vdW-DF-C09 predicts that a neutral W vacancy (site 1 of 3) in N2VW in P3m1 (vs. pure elements, 48 atoms/cell) (remark: doubtful: it includes the strain energy of another functional's geometry) has a defect formation energy of 1.3 eV.
r²SCAN predicts that Ni5Pt3Rh6 in Amm2 (remark: doubtful) has an energy of mixing from Rh3Ni4 and Rh3Pt4 in the I4/mmm structure of -44.61 meV/atom.
r2SCAN+SOC predicts that a neutral Ge vacancy (site 5 of 9) in ordered Sn0.0625Ge0.5625Si0.375 in R3m (vs. pure elements, 48 atoms/cell) (remark: doubtful: it includes the strain energy of another functional's geometry) has a defect formation energy of 2.9 eV.
GGA-PBEsol predicts that a thin (001)-oriented layer of Al2AuZr (thickness ≈ 13 Å, indices referred to the ordered cell) has a work function of 4.2 eV.
GGA-PBEsol gives Rh2Sc3 in P-3m1 a lowest optical phonon at the zone centre (negative if imaginary) of 129.3 cm⁻¹.
HSE predicts that a vanadium dopant on a Nb site in cation-ordered rock-salt Li3NbO4 (1 in every 4 substituted) (remark: doubtful: it includes the strain energy of another functional's geometry) has a substitution energy of 1.4 eV.
r2SCAN+D3(BJ)-ATM predicts that Ag8Rh in I4/mmm has a density of states within about 0.4 eV of the Fermi level of 0.433 states/eV per atom.
r2SCAN+D4 predicts that a 2D sheet of C3N2H4I in C2/m (1 monolayer) has a calculated band gap of 2.8 eV.
r²SCAN gives a Ni dopant on a Mg site in Mg2OSc6 in Fm-3m (1 in every 8 substituted) a lattice constant a of 9.031 Å, a mean distance from the doped site to its 12 nearest neighbours of 3.090 Å and a change in volume per atom of -2.132 %.
GGA-PBEsol predicts that the (001) InTi3 surface in Pmmn (film 10.5 angstroms in thickness) has a calculated band gap of 0.0 eV.
GGA-PBEsol predicts that CdMg4O6Zn in Pm has a mean electron mass of 0.26 electron masses.
SevenNet-0 (machine-learned potential) gives Sc4Se3Si in I4/mmm a lowest optical phonon at the zone centre (negative if imaginary) of 73.47 cm⁻¹.